Simulation summary

The solute Pd on the (111) surface of Cu (space group Fm-3m) (unreconstructed, with the A step (close-packed, with a square microfacet), on the vicinal (557) surface with terraces 12.4 Å wide, one Pd per 7.6 Å of step, relative to Pd in place of a top-layer Cu atom in the terrace's middle) was studied in r²SCAN+rVV10 on rescaled PBEsol geometries (remark: not checked against measurements), where its relative energy of the solute on a step-edge Cu lattice site equals 0.05 eV, its E<sub>site</sub> (solute replacing top-layer Cu at the step foot) equals -0.05 eV, its site energy of the solute adsorbed at the step, with a bulk reservoir for the extra copper atom equals 0.42 eV and its relative energy of the adatom-on-terrace configuration (additional Cu atom taken at the bulk energy per atom) equals 1.31 eV. Within B3LYP-D4/C-PCM, TS1 for V–O cleavage by H<sub>3</sub>PO<sub>4</sub> in the V<sub>2</sub>O<sub>5</sub> cluster model VO(OH)<sub>2</sub>-OVO(OH)<sub>2</sub> in aqueous solution (3 further explicit waters, etchant at 1 mol/L, a path on which the metal first binds the new group; at this point: V-O forms) is found to have a magnitude of the imaginary wavenumber of 74 cm^-1. MoP (molybdenum phosphide) (space group P-6m2) (WC-type, uniaxial tension along [0001], other stress components relaxed) was studied in RPBE, where its true tensile stress at 15% strain equals 30.7 GPa. The recoil ejection of O from the surface of amino-functionalized m-HfO<sub>2</sub>(001) with bridging NH<sub>2</sub> at 3.8 per nm² and bridging OH at 3.8 per nm² (one trajectory with 11.03 eV imparted along the outward normal to O lying 1.25 Å below the uppermost atom and held to the surface by 2 O-Hf bonds, 1.06 nm² surface cell at 0 K) was studied in r²SCAN molecular dynamics, where its normal kinetic energy of the O atom at 55.24 fs equals 1.37 eV and its normal kinetic energy of the O atom at 67.24 fs equals 1.16 eV. Zn on Hf's site near the interface of amorphous HfO2 on amorphous In3GaZn2O8 (0.9 Å into the amorphous HfO2 from interface 2, at a site bonded to 8 O) was studied in DFT-r2SCAN (remark: one site in one model; a metastable level in HSE06; the glass itself may hold the carrier; includes a wider rearrangement of the stack; involves a charge at which the stack's own anions bond to each other; the same calculation in HSE06 missed its lab check), where its (+1/0) charge transition level above the VBM of amorphous In<sub>3</sub>GaZn<sub>2</sub>O<sub>8</sub> equals 0.16 eV and its (0/-1) charge transition level above the VBM of amorphous In<sub>3</sub>GaZn<sub>2</sub>O<sub>8</sub> equals 0.86 eV. Within r²SCAN+rVV10//rev-vdW-DF2, the reaction Si2H6* → 2 SiH3* on Ni-terminated δ-Ni2Si(100) (axes b < a < c) precovered with 13.4 Si per nm² (A = 1.05 nm²) (remark: the same calculation in rev-vdW-DF2 missed its lab check on clean surfaces' barriers; the surface itself rearranges) is found to have a transition-state energy relative to the separately adsorbed products of 3.26 eV. Within TASK, V_O–N complex near the a-HfO<sub>2</sub>/a-Al<sub>2</sub>O<sub>3</sub> interface (0.1 Å into the a-Al<sub>2</sub>O<sub>3</sub> from interface 1) (remark: one site in one model; a metastable level in HSE06; the glass itself may hold the carrier; the defect moves or rebonds away from this site; includes a wider rearrangement of the stack; an unsure charge correction; its depth differs with its charge; the same calculation in HSE06 missed its lab check) is found to have a (+4/+3) charge transition level above the VBM of amorphous HfO<sub>2</sub> of 0.56 eV. Within DFT-r2SCAN, Hf on Y's site next to a vacancy of O in cubic Y2O3 (space group Ia-3) (charge +1, on the Y site with 6 O at 2.25 to 2.33 Å, atom: Hf with 5 O at 2.07 to 2.19 Å, part of the defect) (remark: the vacancy's electrons may be shared out unevenly) is found to have a ground-state Bader charge of Hf of 1.68 e. Within DFT-r2SCAN, a Ga vacancy with added 3 H near the interface of SiO2 on the polar faces of GaN (interface 1 (SiO<sub>2</sub> on Ga-polar GaN(0001)), 3.3 Å into the GaN) (remark: one site in one model; not checked against measurements) is found to have a passivation reaction energy relative to H<sub>2</sub> molecules, with the Fermi level at GaN midgap (negative if exothermic) of -6.23 eV. A free-standing wire, 1.54 nm across and running along [001], of HfSi<sub>2</sub> (hafnium disilicide) (space group Cmcm) (42 atoms/cell, cell formula Hf<sub>14</sub>Si<sub>28</sub>) was studied in DFT-r2SCAN (remark: this method missed its lab check on elements' work functions; partly reconstructed from the ideal cut), where its WF equals 4.15 eV. A Cl atom (bonded to Ge of the surface) of the adsorbed product of the step AlCl3 → AlCl2* + Cl* on pristine p(2×2)-reconstructed Ge(100) with buckled dimers (adsorbate coverage of 0.78 per nm²) was studied in r²SCAN on r²SCAN+rVV10 geometries (remark: the product may have lower forms), where its Bader charge on Cl in the ground state equals -0.55 e, its Cl Bader charge (core-hole state, incl. hole charge) equals 0.08 e and its adsorbate Bader electron gain in the core-hole state (overstates charge transfer) equals 0.32. Within r²SCAN on r²SCAN+rVV10 geometries, a C atom (bonded to 3 H and N; C-N 1.45 Å; one of 4 alike) of intact adsorbed Sn(NMe2)4 on bare Al(111) (coverage 0.91 per nm²) (remark: partly dissociated, with a bond stretched by over 18%; at best metastable, as a reacted form is lower) is found to have a Bader charge on C in the ground state of 0.38 e. Within DFT-r2SCAN, β-Ga<sub>2</sub>O<sub>3</sub>:Ta (C2/m, [Ta] = 9.5×10²⁰ cm⁻³, on 2.5% of Ga sites) (r2SCAN cell dimensions of the dopant-free crystal, periodic neutral dopants on 6-coordinate sites with O ligands, local point group m, spin-orbit effects excluded) (remark: not checked against measurements; one dopant per cell can't show mixed charge states) is found to have a free-electron count per dopant of 1. Within DD-PBE0 on HSE06 geometries, the (V<sub>C</sub>–Al<sub>C</sub>) defect complex in cubic diamond (carbon) (charge -2, spin 1/2, about C2h symmetry, nucleus: C with 4 C at 1.52 to 1.55 Å, 1.52 Å from the atom with the most spin, mean of 4 alike) is found to have an isotropic ¹³C hyperfine coupling constant of -6.30 MHz, a dipolar part of the ¹³C hyperfine interaction, (A∥ − A<sub>iso</sub>)/2 of 0.49 MHz and a N↑ − N↓ in the atom's Voronoi cell of -0.001 electrons. The reaction O(surface) + F2(g) → 2 F(surface) + 1/2 O2(g) on rearranged form of fluorinated α-Al2O3(1-102), with terminal F and bridging F, after replacing 4.9 O per nm² by 2 F each (cell area 1.22 nm²) was studied in RPBE//r²SCAN+rVV10 (remark: not checked against measurements; a rebuilt layer, which a real surface needn't reach), where its mean ΔE<sub>rxn</sub> from zero up to this coverage equals -4.19 eV. the (0001) face of α-quartz (SiO<sub>2</sub>), originally adsorbate-free and capped by Si-O-Si bridges, with 1.4 × 10¹⁴ O atoms/cm² each replaced by 2 Cl (cell area 1.44 nm²) was studied in HSE06//r²SCAN+rVV10 (remark: a rebuilt layer, which a real surface needn't reach), where its vacuum level shift relative to the unmodified surface, referenced to the electrostatic potential deep in the slab equals 0.01 eV. Within ωB97M-V//ωB97X-D3(BJ), the gas-phase dissociative ionization e⁻ + Mo(vtms)(CO)4 → Mo(vtms)(CO)3⁺ + CO + 2 e⁻ (vtms: vinyltrimethylsilane) (remark: not checked against measurements; far from the other functionals; a structure keeps a stray imaginary mode) is found to have a thermochemical threshold E<sub>th</sub>(0 K) of 8.01 eV. Within DFT-r2SCAN, Sb diffusing by the vacancy mechanism in Ta<sub>2</sub>N (ditantalum nitride) (space group P-31m) (substituting for Ta, as a complex with a vacant Ta site) is found to have an antimony Bader net charge in the minimum-energy state of -0.66 e, a magnetic moment of Sb in the lowest-energy state of 0 μ_B, a defect relaxation volume in the ground state of 3.4 Å³, a nearest antimony-tantalum separation in the lowest-energy state of 2.61 Å and a nearest antimony-nitrogen separation in the lowest-energy state of 3.01 Å. Within DFT-r2SCAN, solute K atoms in Zr (zirconium) (space group P6<sub>3</sub>/mmc) (remark: this method missed its lab check on differences between solutes) is found to have a Q<sub>vac</sub> (equilibrium, from the most stable site) of 2.67 eV. the formation of Rh(N(CH3)2)Cl2 and SiH3Cl from RhCl3 and SiH3N(CH3)2 by gas-phase ligand exchange was studied in transition-state theory with Eckart tunneling on CCSD(T)//ωB97X-D3(BJ) (remark: not checked against measurements; in ωB97M-V at 300 °C it's limited by collisions, so only an upper bound; a ground state's spin is unsure; part of the path wasn't followed, so the barrier may be higher; needs a change of spin, so may be far slower; overstated, as the saddle lies below the reactants; its basis overbinds saddles with such heavy atoms, so the barrier is probably too low), where its log10 k<sub>HPL</sub> (singlet pathway, T = 100 °C, k in cm³/molecule/s) equals -9.5, its log10 k<sub>HPL</sub> (singlet pathway, T = 200 °C, k in cm³/molecule/s) equals -9.5, its log10 k<sub>HPL</sub> (singlet pathway, T = 300 °C, k in cm³/molecule/s) equals -9.4 and its log10 k<sub>HPL</sub> (singlet pathway, T = 400 °C, k in cm³/molecule/s) equals -9.4. Within rev-vdW-DF2, the reaction Al(C2H5)3* → Al(C2H5)2* + C2H5* on Al/Sc-terminated Al3Sc(111) precovered with 2.5 Me-amd per nm² (2.03 nm² cell, Me-amd: N,N'-dimethylacetamidinate) (remark: the layer rearranges into a higher form than its reference, and a lower one may exist) is found to have a r(Al···C) of the scissile bond in the transition structure of 2.52 Å, a magnitude of the TS imaginary frequency with the slab atoms held fixed of 149 cm^-1, a total net Bader charge of the adsorbed species in the TS geometry of -1.00 e and a ZPE correction to the forward barrier of -0.04 eV. Within LAK on r²SCAN geometries, an O atom (bonded to 3 Ga at 1.90 to 1.93 Å) in amorphous In-Ga-O with In:Ga = 1:5 (quenched sample no. 5, free of defects) (remark: such values missed their lab check; a learned potential made the glass) is found to have a C_Q(¹⁷O) of 4.75 MHz. chlorine interstitial close to the SiO<sub>2</sub>/Si<sub>3</sub>N<sub>4</sub> interface (z = 2.5 Å into a-SiO<sub>2</sub> (z = 0 at interface 2), nearest bonded atoms 1 N at q = +1 and 1 Si at q = -1) was studied in DFT-HSE06 (remark: one site in one model; this method missed its lab check), where its isotropic 35Cl hyperfine parameter at the most spin-polarized atom in charge state 0 equals 15.6 MHz. a Si dangling bond (backed by three C) with N in place of the Si near the interface of nitrided SiO2 on the polar faces of 4H-SiC (0.7 Å into the 4H-SiC from interface 1, the Si face, (0001), of 4H-SiC against nitrided SiO2) was studied in DFT-HSE06 (remark: one site in one model; this method missed its lab check), where its ε(+1/0) − E<sub>VBM</sub>, 4H-SiC equals 0.86 eV. polar orthorhombic HfO<sub>2</sub> (space group 29) with cation-site Na at 6.25% and compensating O vacancies on 4.69% of the O sublattice (zero stress, single Hf<sub>30</sub>Na<sub>2</sub>O<sub>61</sub> SQS, single domain, axis 1 ∥ long axis, axis 3 ∥ P (fluorite reference)) was studied in r²SCAN+rVV10 (remark: not checked against measurements; functionals disagree widely), where its piezoelectric tensor component e<sub>33</sub> equals 0.06 C/m2. Si dangling bond with two N and one O back bonds near the Si(001)/Si<sub>4</sub>O<sub>5</sub>N<sub>2</sub> interface (1.9 Å into the amorphous Si4O5N2 from interface 1, total charge 0, reaction: Si-H + H2S → Si-SH + H2) was studied in HISS (remark: one path at one site in one model; an end point may not be fully relaxed; not checked against measurements), where its activation energy of the forward reaction equals 2.52 eV. pyridine molecule adsorbed on bare Ag(111) (molecularly adsorbed at 0.87 per nm²) was studied in r²SCAN+rVV10, where its E<sub>def</sub>,surf equals 0.02 eV, its molecular deformation energy on adsorption equals 0.01 eV, its interaction energy of the deformed adsorbate and surface equals -0.78 eV and its non-local van der Waals contribution to the adsorption energy equals -0.32 eV. C on O's site next to Cl on O's site in β-Ga2O3 (space group C2/m) (charge 0, spin 1/2, on the O site with 3 Ga at a mean 1.91 Å and the O site with 4 Ga at a mean 2.01 Å, about Cs symmetry, nucleus: Ga with 4 O at 1.95 to 2.14 Å, 1 C at 1.97 Å and 1 Cl at 2.48 Å, 1.97 Å from the atom with the most spin, mean of 2 alike) was studied in r²SCAN on HSE06 geometries (remark: this charge is never the stable one), where its nuclear quadrupole coupling constant (NQCC) of gallium-69 equals -51.2 MHz and its N↑ − N↓ in the atom's Voronoi cell equals 0.002 electrons. A Ta<sub>i</sub> center in zinc-blende gallium arsenide (most stable geometry for each charge state) was studied in DD-r²SCAN, where its principal value of the isotropic elastic dipole tensor, P, for q = +2 and E<sub>F</sub> = E<sub>VBM</sub> (positive = expansive) equals 8.1 eV. Within RPBE//rev-vdW-DF2, the reaction ZrCpCl3* → ZrCl3* + (Cp)* on Si-terminated ZrSi2(021) (axes c < a < b) (remark: this method puts whole depositions too far uphill) is found to have a ΔE<sub>rxn</sub> (species adsorbed separately) of 0.25 eV. Within binary-encounter-Bethe (BEB) theory on G0W0 levels//ωB97X-D3(BJ), gaseous W(CO)5(OH2) (name: aquapentacarbonyltungsten) (remark: not checked against measurements) is found to have a total electron impact ionisation cross-section at 8 eV of 0.194 Å², a total electron impact ionisation cross-section at 10 eV of 1.43 Å², a total electron impact ionisation cross-section at 12 eV of 2.55 Å², a total electron impact ionisation cross-section at 15 eV of 4.12 Å², a total electron impact ionisation cross-section at 20 eV of 8.67 Å² and a total electron impact ionisation cross-section at 30 eV of 16.0 Å². Within ωB97M-V/SMD//B3LYP-D4 with no outer waters, [Ce(C<sub>3</sub>H<sub>3</sub>O<sub>4</sub>)(H<sub>2</sub>O)<sub>7</sub>]3+ (solvent: water) (tricapped trigonal prismatic, singlet, ligand bound by 2 carboxyl O, protonated at carboxyl O; ligand, in any protonation state: malonate) is found to have an intrinsic atomic orbital (IAO) charge of the Ce atom of 1.48 e, a net IAO partial charge on the bound malonate of -0.14 e, a mean IAO fragment charge per aquo ligand of 0.24 e and an IAO partial charge of the most positively charged hydrogen atom of 0.444 e.